Computed values

According to DFT-r2SCAN, YSc$_{2}$Te$_{3}$ (space group P6$_{3}$/mmc) has a net magnetic moment of 0.00 μB per atom.
According to r²SCAN, from the Fermi surface, Zr$_{3}$NbFe$_{8}$ (space group R3m) has a mean plasma frequency of 3.28 eV.
At the an independent-particle absorption spectrum (r²SCAN+rVV10, shifted to HSE06's gap) level, cotunnite-type SnCl2 (space group Pnma) shows a birefringence at 589 nm of 0.104, a refractive index at 589 nm of 2.29 and a calculated height of the onset of absorption above the band gap of 0.26 eV.
According to DFT-r2SCAN, LiYCu$_{2}$P$_{2}$ (space group P-3m1) has a formation energy of -0.91 eV per atom.